DFT results

According to HSE06 hybrid DFT, ruthenium at the cerium position in ceria (CeO2) has a Ru–O nearest-neighbour bond length for charge -3 of 1.93 Å and an off-centre displacement of the Ru atom at charge -3 of 1.03 Å. According to r2SCAN meta-GGA, ruthenium at the zirconium position in zircon-type ZrSiO4 (remark: this charge state isn't settled) has a Ru–O nearest-neighbour bond length for charge -2 of 2.11 Å and an off-centre displacement of the Ru atom at charge -2 of 0.48 Å. At the DD-RSH-CAM level, interstitial ruthenium in body-centered tetragonal NbO2 in I4_1/a, #88 (remark: this charge state isn't settled) shows a Ru–O nearest-neighbour bond length for charge +6 of 1.95 Å, a Ru–O nearest-neighbour bond length for charge +4 of 2.02 Å, a Ru–O nearest-neighbour bond length for charge +2 of 2.00 Å and a Ru–O nearest-neighbour bond length for charge 0 of 1.98 Å.